Calculated properties

Within r²SCAN, Zr<sub>5</sub>HfC<sub>4</sub>(100) surface [C2/m] (13.9 Å thick film) is found to have a surface energy of 1.5 J m⁻². The (100) surface of CaAlSiN3 [P21] (14.7 Å film) was studied in r2SCAN+D3(BJ), where its surface energy equals 1.9 J m⁻². Cu<sub>2</sub>AgPt(100) surface [I4/mmm] (4.0 Å thick film) was studied in EAM (force field), where its surface energy equals 1.7 J m⁻². Zn<sub>3</sub>Hg<sub>2</sub>S<sub>5</sub>(100) surface [Imm2] (5.9 Å thick film) was studied in HSE, where its surface energy equals 0.4 J m⁻². Ba<sub>4</sub>AsSe<sub>2</sub>(010) surface [Cmcm] (15.1 Å thick film) was studied in MACE-MPA-0 (machine-learned potential), where its surface energy equals 0.4 J m⁻². CuIr(100) surface [C2/m] (10.7 Å thick film) was studied in GGA-PBEsol, where its surface energy equals 2.1 J m⁻². Within GGA-PBEsol, NiSrGe<sub>2</sub>(11-20) surface [R-3m] (8.0 Å thick film) is found to have a surface energy of 1.0 J m⁻². Pb<sub>3</sub>Se<sub>2</sub>Te(11-20) surface [P-3m1] (8.8 Å thick film) was studied in PET-OMat-S (machine-learned potential), where its surface energy equals 0.2 J m⁻². Within GGA-PBEsol, Cs<sub>4</sub>TeHI(100) surface [I4mm] (11.3 Å thick film) is found to have a surface energy of 0.2 J m⁻². Within MACE-MPA-0 (machine-learned potential), Cu<sub>2</sub>Pd<sub>3</sub>W(110) surface [P4/mmm] (7.8 Å thick film) is found to have a surface energy of 1.8 J m⁻². CuPtNb(11-20) surface [P-6m2] (6.5 Å thick film) was studied in BEEF-vdW (remark: doubtful: it includes the strain energy of another functional's geometry), where its surface energy equals 2.1 J m⁻². Within MACE-MPA-0 (machine-learned potential), Al<sub>3</sub>RhIr<sub>2</sub>Hf<sub>3</sub>(10-10) surface [P-62m] (12.4 Å thick film) is found to have a surface energy of 2.0 J m⁻².